{"formula": "Ca-Cu-Sn compound Ca2Cu3Sn", "sg": "R-3m, #166", "case": "with the lattice vectors of Ca2Pt3Sn", "xc": "GGA-PBEsol", "ρ_0 × λ (∥ c) [10⁻¹⁶ Ω m²]": 11.81}
{"formula": "Rh-Sn compound RhSn2", "sg": "I4/mcm, #140", "case": "with the lattice vectors of CoSn2", "xc": "r2SCAN meta-GGA", "ρ_0 × λ (∥ c) [10⁻¹⁶ Ω m²]": 19.35}
{"formula": "Al-Sc-Ru compound AlSc3Ru2", "sg": "P4/mmm, #123", "case": "with the lattice vectors of MgSc3Ru2", "xc": "GGA-PBEsol", "ρ_0 × λ (∥ c) [10⁻¹⁶ Ω m²]": 12.67}
{"formula": "Ni-Cu-In compound NiCuIn4", "sg": "P4/mmm, #123", "xc": "r2SCAN meta-GGA", "ρ_0 × λ (∥ c) [10⁻¹⁶ Ω m²]": 10.81}
{"formula": "hafnium niobium silicide (Hf2NbSi)", "sg": "P4/mmm, #123", "case": "with the lattice vectors of Hf2NbGa", "xc": "r2SCAN meta-GGA", "remark": "doubtful", "ρ_0 × λ (∥ c) [10⁻¹⁶ Ω m²]": 16.97}
{"formula": "cobalt gallium germanide (Co2Ga2Ge)", "sg": "P-3m1, #164", "xc": "r2SCAN meta-GGA", "ρ_0 × λ (∥ c) [10⁻¹⁶ Ω m²]": 15.43}
{"formula": "Al-Rh-Ni compound Al4RhNi", "sg": "I4/mmm, #139", "case": "with the lattice vectors of Mg4RhNi", "xc": "GGA-PBEsol", "ρ_0 × λ (∥ c) [10⁻¹⁶ Ω m²]": 25.77}
{"formula": "TiCu2Al3", "sg": "P4/mmm", "xc": "r2SCAN meta-GGA", "ρ_0 × λ (∥ c) [10⁻¹⁶ Ω m²]": 11.45}
{"formula": "aluminum tantalum germanide (AlTaGe)", "sg": "P4/nmm, #129", "case": "with the lattice vectors of MgTaGe", "xc": "r2SCAN meta-GGA", "ρ_0 × λ (∥ c) [10⁻¹⁶ Ω m²]": 24.07}
{"formula": "strontium zinc silicide (SrZnSi)", "sg": "P63/mmc, #194", "case": "with the lattice vectors of BaZnSi", "xc": "GGA-PBEsol", "ρ_0 × λ (∥ c) [10⁻¹⁶ Ω m²]": 89.72}
{"formula": "rock-salt TiC", "sg": "Fm-3m", "case": "+1.5% uniaxial strain along [001], other dimensions held", "xc": "r2SCAN meta-GGA", "ρ_0 × λ (∥ c) [10⁻¹⁶ Ω m²]": 23.67, "strain energy E_s [meV per atom]": 3.446, "axial stress under uniaxial loading (tensile positive) [GPa]": 7.163}
{"formula": "C1 Ti2", "sg": "P-3m1, #164", "xc": "optB86b-vdW", "ρ_0 × λ (∥ c) [10⁻¹⁶ Ω m²]": 27.93}
{"formula": "Cd-Zr-Ag compound CdZrAg", "sg": "P63/mmc, #194", "xc": "r2SCAN meta-GGA", "ρ_0 × λ (∥ c) [10⁻¹⁶ Ω m²]": 7.035}
{"formula": "VNb2CN2", "sg": "I4/mmm", "case": "on the lattice of TiNb2CN2", "xc": "r2SCAN meta-GGA", "ρ_0 × λ (∥ c) [10⁻¹⁶ Ω m²]": 84.16}
{"formula": "Ba-Zn-Sn compound BaZn2Sn3", "sg": "P6/mmm, #191", "xc": "GGA-PBEsol", "ρ_0 × λ (∥ c) [10⁻¹⁶ Ω m²]": 9.964, "ν_H": 0.381, "speed of sound (longitudinal, polycrystalline) [km s⁻¹]": 3.084, "transverse sound velocity v_t of the polycrystalline aggregate [km s⁻¹]": 1.351, "Debye temperature from elastic constants [K]": 153.5}
{"formula": "calcium magnesium palladium germanide (CaMgPd2Ge2)", "sg": "P-3m1, #164", "xc": "r2SCAN meta-GGA", "ρ_0 × λ (∥ c) [10⁻¹⁶ Ω m²]": 30.28}